Simulation summary

pseudobrookite TiGa2O5, valence-band holes by r2SCAN+SOC => Seebeck coefficient at 900 K (doping 1e+18 per cm³) 804 μV/K, Seebeck coefficient at 900 K (doping 1e+19 per cm³) 606 μV/K, Seebeck coefficient at 900 K (doping 1e+20 per cm³) 409 μV/K, Seebeck coefficient at 900 K (doping 1e+21 per cm³) 219 μV/K
BaTeS3 (Pnma, orthorhombic), valence-band holes by HSE06+SOC => Seebeck coefficient at 900 K (doping 1e+18 per cm³) 754 μV/K, Seebeck coefficient at 900 K (doping 1e+19 per cm³) 556 μV/K, Seebeck coefficient at 900 K (doping 1e+20 per cm³) 359 μV/K, Seebeck coefficient at 900 K (doping 1e+21 per cm³) 169 μV/K
CuBa2O2F (R-3m, rhombohedral), valence-band holes by r2SCAN+SOC (remark: The holes are so heavy that they may hop rather than move in bands, which the calculation assumes) => Seebeck coefficient at 900 K (doping 1e+18 per cm³) 892 μV/K, Seebeck coefficient at 900 K (doping 1e+19 per cm³) 694 μV/K, Seebeck coefficient at 900 K (doping 1e+20 per cm³) 495 μV/K, Seebeck coefficient at 900 K (doping 1e+21 per cm³) 295 μV/K
wurtzite InAs (P63mc, hexagonal), electron transport by r2SCAN+SOC (remark: The undoped crystal's own electrons and holes change the coefficient by 10 μV/K or more up to 10¹⁸ per cm³ at 600 K and up to 10¹⁸ at 900 K, and the second set's often at heavier doping and lower temperature too. Those values hang on the gap, and on giving electrons and holes the same relaxation time. r2SCAN usually makes a gap too narrow. HSE06 gives these bands a gap of 0.36 eV) => Seebeck coefficient at 900 K (doping 1e+18 per cm³) -110 μV/K, Seebeck coefficient at 900 K (doping 1e+19 per cm³) -93 μV/K
Na6Be8O11 (P-1), holes by HSE06+SOC => Seebeck coefficient at 900 K (doping 1e+18 per cm³) 826 μV/K, Seebeck coefficient at 900 K (doping 1e+19 per cm³) 627 μV/K, Seebeck coefficient at 900 K (doping 1e+20 per cm³) 429 μV/K, Seebeck coefficient at 900 K (doping 1e+21 per cm³) 230 μV/K
CuYBaSe3 (Cmcm, orthorhombic), electron transport by r2SCAN+SOC => Seebeck coefficient at 900 K (doping 1e+18 per cm³) -576 μV/K, Seebeck coefficient at 900 K (doping 1e+19 per cm³) -381 μV/K, Seebeck coefficient at 900 K (doping 1e+20 per cm³) -193 μV/K, Seebeck coefficient at 900 K (doping 1e+21 per cm³) -60 μV/K
NiZrGe (Pnma, orthorhombic), electron transport by HSE06+SOC => Seebeck coefficient at 900 K (doping 1e+18 per cm³) -38 μV/K, Seebeck coefficient at 900 K (doping 1e+19 per cm³) -38 μV/K, Seebeck coefficient at 900 K (doping 1e+20 per cm³) -45 μV/K, Seebeck coefficient at 900 K (doping 1e+21 per cm³) -83 μV/K
AlGaP2S8 (P222, orthorhombic), valence-band holes by HSE06+SOC => Seebeck coefficient at 900 K (doping 1e+18 per cm³) 730 μV/K, Seebeck coefficient at 900 K (doping 1e+19 per cm³) 532 μV/K, Seebeck coefficient at 900 K (doping 1e+20 per cm³) 335 μV/K, Seebeck coefficient at 900 K (doping 1e+21 per cm³) 146 μV/K
Ba2NbN3 (C2/c), electrons by r2SCAN+SOC => Seebeck coefficient at 900 K (doping 1e+18 per cm³) -668 μV/K, Seebeck coefficient at 900 K (doping 1e+19 per cm³) -470 μV/K, Seebeck coefficient at 900 K (doping 1e+20 per cm³) -276 μV/K, Seebeck coefficient at 900 K (doping 1e+21 per cm³) -124 μV/K
wurtzite-kesterite ZnCu2SiS4, electron transport by HSE06+SOC => Seebeck coefficient at 900 K (doping 1e+18 per cm³) -596 μV/K, Seebeck coefficient at 900 K (doping 1e+19 per cm³) -404 μV/K, Seebeck coefficient at 900 K (doping 1e+20 per cm³) -243 μV/K, Seebeck coefficient at 900 K (doping 1e+21 per cm³) -115 μV/K
Ba3As2O8 (R-3m, rhombohedral), electron transport by r2SCAN+SOC => Seebeck coefficient at 900 K (doping 1e+18 per cm³) -530 μV/K, Seebeck coefficient at 900 K (doping 1e+19 per cm³) -334 μV/K, Seebeck coefficient at 900 K (doping 1e+20 per cm³) -153 μV/K
In2SiS3 (P-1, triclinic), electron transport by HSE06+SOC => Seebeck coefficient at 900 K (doping 1e+18 per cm³) -599 μV/K, Seebeck coefficient at 900 K (doping 1e+19 per cm³) -448 μV/K, Seebeck coefficient at 900 K (doping 1e+20 per cm³) -255 μV/K, Seebeck coefficient at 900 K (doping 1e+21 per cm³) -96 μV/K
NbLa3O7 (Pnma, orthorhombic), electron transport by HSE06+SOC => Seebeck coefficient at 900 K (doping 1e+18 per cm³) -764 μV/K, Seebeck coefficient at 900 K (doping 1e+19 per cm³) -566 μV/K, Seebeck coefficient at 900 K (doping 1e+20 per cm³) -368 μV/K, Seebeck coefficient at 900 K (doping 1e+21 per cm³) -173 μV/K
TcP3 (Pnma), electrons by HSE06+SOC => Seebeck coefficient at 900 K (doping 1e+18 per cm³) -374 μV/K, Seebeck coefficient at 900 K (doping 1e+19 per cm³) -525 μV/K, Seebeck coefficient at 900 K (doping 1e+20 per cm³) -343 μV/K, Seebeck coefficient at 900 K (doping 1e+21 per cm³) -181 μV/K
antiperovskite SnCa3O (Pm-3m, cubic), electron transport by HSE06+SOC => Seebeck coefficient at 900 K (doping 1e+18 per cm³) -26 μV/K, Seebeck coefficient at 900 K (doping 1e+19 per cm³) -191 μV/K, Seebeck coefficient at 900 K (doping 1e+20 per cm³) -136 μV/K
arsenopyrite-type RhP2, electron transport by HSE06+SOC => Seebeck coefficient at 900 K (doping 1e+18 per cm³) 245 μV/K, Seebeck coefficient at 900 K (doping 1e+19 per cm³) -430 μV/K, Seebeck coefficient at 900 K (doping 1e+20 per cm³) -391 μV/K, Seebeck coefficient at 900 K (doping 1e+21 per cm³) -203 μV/K
Sr6Cu(CN2)2N3 (P21/c), electrons by r2SCAN+SOC => Seebeck coefficient at 900 K (doping 1e+18 per cm³) -696 μV/K, Seebeck coefficient at 900 K (doping 1e+19 per cm³) -498 μV/K, Seebeck coefficient at 900 K (doping 1e+20 per cm³) -303 μV/K, Seebeck coefficient at 900 K (doping 1e+21 per cm³) -124 μV/K
mazorite (Ba3P2O8), valence-band holes by r2SCAN+SOC => Seebeck coefficient at 900 K (doping 1e+18 per cm³) 835 μV/K, Seebeck coefficient at 900 K (doping 1e+19 per cm³) 637 μV/K, Seebeck coefficient at 900 K (doping 1e+20 per cm³) 438 μV/K, Seebeck coefficient at 900 K (doping 1e+21 per cm³) 242 μV/K
NbCuO3 (P21/c, monoclinic), electron transport by r2SCAN+SOC (remark: The undoped crystal's own electrons and holes change the coefficient by 10 μV/K or more up to 10¹⁸ per cm³ at 600 K and up to 10¹⁹ at 900 K, and the second set's often at heavier doping and lower temperature too. Those values hang on the gap, and on giving electrons and holes the same relaxation time. r2SCAN usually makes a gap too narrow. HSE06 gives these bands a gap of 1.80 eV) => Seebeck coefficient at 900 K (doping 1e+18 per cm³) -446 μV/K, Seebeck coefficient at 900 K (doping 1e+19 per cm³) -493 μV/K, Seebeck coefficient at 900 K (doping 1e+20 per cm³) -358 μV/K, Seebeck coefficient at 900 K (doping 1e+21 per cm³) -181 μV/K
CsBF4 (Pnma), holes by r2SCAN+SOC (remark: The holes are so heavy that they may hop rather than move in bands, which the calculation assumes) => Seebeck coefficient at 900 K (doping 1e+18 per cm³) 920 μV/K, Seebeck coefficient at 900 K (doping 1e+19 per cm³) 721 μV/K, Seebeck coefficient at 900 K (doping 1e+20 per cm³) 523 μV/K, Seebeck coefficient at 900 K (doping 1e+21 per cm³) 324 μV/K
CsCl-type AlIr, electron transport by HSE06+SOC => Seebeck coefficient at 900 K (doping 1e+18 per cm³) -8 μV/K, Seebeck coefficient at 900 K (doping 1e+19 per cm³) -8 μV/K, Seebeck coefficient at 900 K (doping 1e+20 per cm³) -9 μV/K, Seebeck coefficient at 900 K (doping 1e+21 per cm³) -11 μV/K
SrLiSb (Pnma, orthorhombic), valence-band holes by HSE06+SOC => Seebeck coefficient at 900 K (doping 1e+18 per cm³) 521 μV/K, Seebeck coefficient at 900 K (doping 1e+19 per cm³) 336 μV/K, Seebeck coefficient at 900 K (doping 1e+20 per cm³) 167 μV/K
HgCu2SiSe2S2 (Fmm2, orthorhombic), electron transport by HSE06+SOC => Seebeck coefficient at 900 K (doping 1e+18 per cm³) -446 μV/K, Seebeck coefficient at 900 K (doping 1e+19 per cm³) -258 μV/K, Seebeck coefficient at 900 K (doping 1e+20 per cm³) -132 μV/K
Ca4GeSi (R-3m, rhombohedral), electron transport by HSE06+SOC => Seebeck coefficient at 900 K (doping 1e+18 per cm³) -492 μV/K, Seebeck coefficient at 900 K (doping 1e+19 per cm³) -421 μV/K, Seebeck coefficient at 900 K (doping 1e+20 per cm³) -235 μV/K, Seebeck coefficient at 900 K (doping 1e+21 per cm³) -89 μV/K
brucite MgO2H2 (P-3m1, trigonal), valence-band holes by HSE06+SOC => Seebeck coefficient at 900 K (doping 1e+18 per cm³) 882 μV/K, Seebeck coefficient at 900 K (doping 1e+19 per cm³) 684 μV/K, Seebeck coefficient at 900 K (doping 1e+20 per cm³) 486 μV/K, Seebeck coefficient at 900 K (doping 1e+21 per cm³) 289 μV/K
Ca4P2Se (Fd-3m, cubic), electron transport by r2SCAN+SOC => Seebeck coefficient at 900 K (doping 1e+18 per cm³) -557 μV/K, Seebeck coefficient at 900 K (doping 1e+19 per cm³) -360 μV/K, Seebeck coefficient at 900 K (doping 1e+20 per cm³) -177 μV/K, Seebeck coefficient at 900 K (doping 1e+21 per cm³) -49 μV/K
IrBiCa2O8 (Cmmm, orthorhombic), valence-band holes by HSE06+SOC => Seebeck coefficient at 900 K (doping 1e+18 per cm³) 692 μV/K, Seebeck coefficient at 900 K (doping 1e+19 per cm³) 570 μV/K, Seebeck coefficient at 900 K (doping 1e+20 per cm³) 373 μV/K, Seebeck coefficient at 900 K (doping 1e+21 per cm³) 175 μV/K
Hf3Y4O12 (P-1, triclinic), valence-band holes by HSE06+SOC (remark: The holes are so heavy that they may hop rather than move in bands, which the calculation assumes) => Seebeck coefficient at 900 K (doping 1e+18 per cm³) 850 μV/K, Seebeck coefficient at 900 K (doping 1e+19 per cm³) 652 μV/K, Seebeck coefficient at 900 K (doping 1e+20 per cm³) 454 μV/K, Seebeck coefficient at 900 K (doping 1e+21 per cm³) 256 μV/K
Ga4BaO7 (P63/m, hexagonal), valence-band holes by HSE06+SOC => Seebeck coefficient at 900 K (doping 1e+18 per cm³) 862 μV/K, Seebeck coefficient at 900 K (doping 1e+19 per cm³) 664 μV/K, Seebeck coefficient at 900 K (doping 1e+20 per cm³) 466 μV/K, Seebeck coefficient at 900 K (doping 1e+21 per cm³) 269 μV/K
KBN2H6 (P21, monoclinic), electron transport by HSE06+SOC => Seebeck coefficient at 900 K (doping 1e+18 per cm³) -729 μV/K, Seebeck coefficient at 900 K (doping 1e+19 per cm³) -531 μV/K, Seebeck coefficient at 900 K (doping 1e+20 per cm³) -334 μV/K, Seebeck coefficient at 900 K (doping 1e+21 per cm³) -148 μV/K
Ca2MgTeO6 (P21/c), electrons by r2SCAN+SOC => Seebeck coefficient at 900 K (doping 1e+18 per cm³) -570 μV/K, Seebeck coefficient at 900 K (doping 1e+19 per cm³) -373 μV/K, Seebeck coefficient at 900 K (doping 1e+20 per cm³) -187 μV/K, Seebeck coefficient at 900 K (doping 1e+21 per cm³) -57 μV/K
AlGeS (R-3m, rhombohedral), valence-band holes by r2SCAN+SOC (remark: The undoped crystal's own electrons and holes change the coefficient by 10 μV/K or more up to 10¹⁸ per cm³ at 600 K and up to 10¹⁹ at 900 K, and the second set's often at heavier doping and lower temperature too. Those values hang on the gap, and on giving electrons and holes the same relaxation time. r2SCAN usually makes a gap too narrow. HSE06 gives these bands a gap of 0.78 eV) => Seebeck coefficient at 900 K (doping 1e+18 per cm³) 54 μV/K, Seebeck coefficient at 900 K (doping 1e+19 per cm³) 235 μV/K, Seebeck coefficient at 900 K (doping 1e+20 per cm³) 182 μV/K